Calculated properties

1. Ag6SiSO8 [I41/amd, No. 141], Nb(Ag) center (5-fold site), 1 out of 12: LDA (remark: doubtful) net spin moment of the cell 0.376 μB, largest spin moment on one atom 0.326 μB
2. intermetallic NbNi [P4/nmm, No. 129]: r2SCAN+rVV10 volume 14 Å³/atom
3. GaAlPAs [Pmm2], Cd substituting for Al, 1 in 8: vdW-DF (remark: doubtful: it includes the strain energy of another functional's geometry) substitution energy 1.9 eV
4. intermetallic Ti2Mo2Rh [I4/mmm, No. 139]: HSE (remark: doubtful: it includes the strain energy of another functional's geometry) formation energy -0.6 eV/atom
5. Co4Cu [I4/m]: MEAM (force field) (remark: without LO-TO splitting) highest zone-center phonon 257 cm-1
6. intermetallic Ti2CuAl4 [R3m, No. 160]: vdW-DF3-opt1 density of states within about 0.2 eV of the Fermi level 0.788 states/eV per atom
7. Hf3Zr5C2N2 [C2, No. 5]: MACE-MPA-0 (machine-learned potential) volume 16 Å³/atom
8. HfPd2Cu, (100) film, about 8 Å thick ({110} on the underlying tetragonal axes): GGA-PBEsol work function 4.4 eV
9. HfZrAs2S2 [C2, No. 5], V(Hf)^{×} center, supercell size: 30 atoms: HSE density of states within about 0.4 eV of the Fermi level 0.187 states/eV per atom
10. NbS (niobium sulfide) [P3m1, No. 156], In(Nb) center, 1 out of 18: r²SCAN substitution energy 3.1 eV
11. intermetallic Zr2V3W [R-3m, No. 166], Nb(Zr) center, Nb doping level: 25%: r²SCAN density of states within about 0.4 eV of the Fermi level 1.295 states/eV per atom
12. Hg2GeSiP4 [I-4]: GGA-PBEsol calculated band gap 0.6 eV
13. SrPd4Si2 (strontium palladium silicide) [P42/mnm, No. 136], (001) surface plane, film thickness 5.6 Å: GGA-PBEsol work function 3.8 eV
14. intermetallic V2Rh3 (110) [Immm, No. 71], film thickness 6.5 Å: r2SCAN+SOC work function 4.8 eV
15. In7FeSe8 (indium iron selenide) [Pm, No. 6], intermediate defect pair: PET-OMat-S+D3(BJ) (machine-learned potential) interaction energy of the pair (negative for attraction) 0.095 eV
16. intermetallic Pt3Pd3Zn [P63/m, No. 176], V(Pt)^{×} center, supercell size: 28 atoms: r²SCAN mean outward shift of the defect site's first shell of neighbours -0.051 Å, largest shift of a host atom 0.139 Å